First-principles data

## Pt(111), with a quarter layer of O in fcc hollows (2×2), C atom (in C5H4N; bonded to N and C, and to O of the surface) of reacted pyridine (split into C5H4N (on O and Pt) and H (on Pt)), coverage 0.94 per nm²
r2SCAN on r2SCAN+rVV10 geometries results
remark: other products may be lower
Bader charge of C (ground state): 1.21 e
Bader charge of C (with the core hole, counting its charge): -0.05 e
adsorbate's gain of Bader electrons with the core hole (which overstates the charge transfer): 1.15

## InAlP₂ (space group P-4m2) with 12.5% of the Al atoms replaced by Cd (1.4×10²¹ cm⁻³), ordered alloy, periodic array of neutral dopants, at the undoped r2SCAN lattice, no spin-orbit coupling
TASK on r2SCAN geometries results
remark: the same calculation in HSE06 missed its lab check; the band edge that is followed isn't the host's outermost in this method
calculated change in the band gap (undoped host with as many holes in jellium): 0.064 eV

## monoclinic HfO₂, complex formed by a Sr dopant on a Hf site and a N dopant on an O site, in its lowest form at each charge
r2SCAN results
remark: not checked against measurements
relaxation volume (charge +2, Fermi level at the valence band top): 12.3 Å³
relaxation volume (charge +2, Fermi level at the conduction band bottom): 14.0 Å³

## O vacancy near the interface of orthorhombic HfO₂(100) on amorphous SiO₂, 1.8 Å into the orthorhombic HfO2 from interface 2, at a site bonded to 3 Hf
HSE06 results
remark: one site in one model
net spin moment (charge state +2): 0.00 μB
shortest distance across the vacancy, Hf-Hf (charge state +2): 3.66 Å

## hydroxylated monoclinic ZrO₂(-111) surface (4.5 bridging OH/nm²), F atom (bonded to C, and to Zr of the surface) of intact adsorbed CHF3, coverage 0.75 per nm²
r2SCAN+rVV10 results
bond length F-C: 1.37 Å
bond length F-Zr (to the surface): 2.58 Å
height above the adsorbate-free surface's top heavy atom: 0.9 Å

## bilayer of WSiGeN4 (N-Si-N-W-N-Ge-N from the bottom) in AbBcBbA BaAcAaB stacking, sites lettered from the bottom, anions in capitals
HSE06 on r2SCAN+rVV10 geometries results
remark: not checked against measurements
valence band maximum relative to the vacuum above (at Γ): -5.839 eV
share of the valence band maximum on layer 1 from the bottom: 2 %
share of the valence band maximum on layer 2 from the bottom: 98 %
conduction band minimum relative to the vacuum above (at K): -4.210 eV
share of the conduction band minimum on layer 1 from the bottom: 100 %
share of the conduction band minimum on layer 2 from the bottom: 0.00 %

## interstitial H near the interface of SiO₂ on Si₀.₇₅Ge₀.₂₅(110) strained to Si, 0.2 Å into the Si0.75Ge0.25 from interface 1, bonded to 1 Si at charge +1, bonded to 1 Si at charge -1
TASK results
remark: one site in one model; a metastable level in HSE06; its rebonding leaves an atom further out short of a bond; its depth differs with its charge; the same calculation in HSE06 missed its lab check
transition level above valence band of Si0.75Ge0.25 (0/-1): 0.14 eV

## wurtzite GaN (P63mc), F on N's site next to Ge on Ga's site, net spin 1 μB at charge +2 and 0 μB at charge +1
HSE06 results
remark: one charge is never the lowest (negative U); the pair isn't bound at some charges
mass-weighted displacement ΔQ between the charge states (+2/+1): 2.73 amu^½ Å
largest displacement of an atom between the charge states (+2/+1): 0.34 Å

## (101)-oriented alpha-cristobalite SiO₂ with 4.9 Q3 Si-OH surface sites per nm², band of the Si-O stretch of O bonded to Hf and Si (mixed with the Hf-O stretch of O bonded to Hf and Si; one mode per cell) at the reacting site before the step O-HfI3* + H2S → O-HfI2(SH)* + HI (earlier: HfI4 binds at O-H and loses I as HI), 1.6 nm² cell
r2SCAN+rVV10 results
mean length of the stretching bonds: 1.622 Å
Cartesian force constant between the bond's two atoms (along the bond): 22.3 eV/Å²
share of the named motion in the band: 51 %

## amorphous indium-zinc oxide (5:1 In:Zn), In atom (bonded to 4 O and 1 H; to 5 O without the defect; 1.94 Å from the defect) at an O vacancy holding one H (charge +1; as H on metal; the missing O was bonded to 3 In; nearest metals In at 1.9 Å, In at 2.0 Å, In at 2.1 Å, Zn at 3.5 Å and In at 3.5 Å)
r2SCAN results
remark: not checked against measurements; a learned potential made the glass; without the cell's charged background, about 0.2 eV higher per unit of positive charge; with the core hole its sign may differ
initial-state In 1s binding-energy shift (relative to its element's mean in the defect-free film): -0.09 eV
initial-state In 1s binding-energy shift (relative to the same atom without the defect): 0.28 eV

## amorphous Ga₂O₃, Ga atom (bonded to 4 O; 3.55 Å from the defect) at an O vacancy holding two H (charge +2; as one H on metal and a hydroxyl; the missing O was bonded to 3 Ga; nearest metals Ga at 1.7 Å, Ga at 2.1 Å, Ga at 2.9 Å, Ga at 3.3 Å and Ga at 3.4 Å)
r2SCAN results
remark: such values missed their lab check; a learned potential made the glass
quadrupole coupling C_Q of ⁷¹Ga: -14.4 MHz
field-gradient asymmetry η: 0.54

## reaction Pt(CH3)3(Cp)* → Pt(cyclo[CCHCHCHCH])(CH3)3* + H* on Si-terminated PtSi(011) (axes b < a < c) precovered with 5.7 I per nm², 1.58 nm² cell
harmonic transition-state theory on RPBE//rev-vdW-DF2 results
remark: the layer rearranges into a higher form than its reference, and a lower one may exist; may be too fast, as any rise to the separated fragments isn't counted
log10 of the reaction probability per collision from the gas (300 °C, if the layer doesn't block it): -37.9